DFT results

r²SCAN+rVV10 run on monoclinic HfO2 (P21/c) alloyed with Te at 3.12% of the metal sites, stress-free, Hf31TeO64 SQS supercell, one configuration finished: mean Bader charge of Te = 2.50 e, mean Bader charge of Hf = 2.72 e, mean Bader charge of O = -1.36 e
r²SCAN+rVV10 run on Pca2₁ Hf0.5Zr0.5O2 with 12.5% Te on the cation sites, stress-free, Hf14Zr14Te4O64 SQS supercell, one configuration finished: mean Bader charge of Te = 2.47 e, mean Bader charge of Hf = 2.73 e, mean Bader charge of Zr = 2.69 e, mean Bader charge of O = -1.34 e